Calculated properties

With r2SCAN+rVV10, we obtain for MgZnSe$_2$ (space group No. 115) a density of 4.25 g/cm³, a decomposition energy (negative if stable) of 30 meV/atom and a cohesive energy of the solid of 3.35 eV/atom.

With r²SCAN, we obtain for WRh (space group No. 51) a density of 16.29 g/cm³, a decomposition energy (negative if stable) of 55 meV/atom, a cohesive energy of the solid of 6.85 eV/atom and a D(E$_F$) of 0.69 per eV per atom.

Calculations on Al$_2$SeO$_6$ (space group No. 136) with r2SCAN+rVV10 yield a density of 4.78 g/cm³, a decomposition energy (negative if stable) of 9 meV/atom and a cohesive energy of the solid of 5.19 eV/atom.

With r²SCAN, we obtain for Ca$_2$Bi (space group No. 139) a density of 4.84 g/cm³, a decomposition energy (negative if stable) of -6 meV/atom and a cohesive energy of the solid of 3.08 eV/atom.

Calculations on VNi15Sn4 (space group P4/mmm) with r²SCAN yield a density of 9.57 g/cm³, a decomposition energy (negative if stable) of 4 meV/atom, a cohesive energy of the solid of 4.52 eV/atom and a D(E$_F$) of 0.24 per eV per atom.

With r2SCAN+rVV10, we obtain for ScZr$_2$Bi (space group No. 82) a density of 7.53 g/cm³, a decomposition energy (negative if stable) of 66 meV/atom, a cohesive energy of the solid of 5.08 eV/atom and a D(E$_F$) of 0.83 per eV per atom.

With r²SCAN, we obtain for CaNiSi$_3$ (space group No. 65) a density of 3.65 g/cm³, a decomposition energy (negative if stable) of 12 meV/atom, a cohesive energy of the solid of 4.64 eV/atom and a D(E$_F$) of 0.28 per eV per atom.

With r²SCAN, we obtain for Sn(PO$_4$)F (space group No. 15) a density of 4.21 g/cm³, a decomposition energy (negative if stable) of -6 meV/atom and a cohesive energy of the solid of 4.99 eV/atom.

Calculations on Eu$_3$CdO (space group No. 221) with r²SCAN yield a density of 7.66 g/cm³, a decomposition energy (negative if stable) of 0 meV/atom, a cohesive energy of the solid of 3.50 eV/atom and a D(E$_F$) of 1.29 per eV per atom.

With r2SCAN+rVV10, we obtain for Cu$_2$ZnSnTe$_3$Se (space group No. 8) a density of 5.99 g/cm³, a decomposition energy (negative if stable) of 42 meV/atom, a cohesive energy of the solid of 3.24 eV/atom and a D(E$_F$) of 0.02 per eV per atom.

With r²SCAN, we obtain for V$_3$GeN (space group No. 38) (ISPIN = 1) a density of 6.77 g/cm³, a cohesive energy of the solid of 5.34 eV/atom and a D(E$_F$) of 0.626 per eV per atom.

Calculations on Ni4TmGe (space group Cmmm) with r²SCAN yield a density of 9.81 g/cm³, a decomposition energy (negative if stable) of -29 meV/atom and a D(E$_F$) of 0.63 per eV per atom.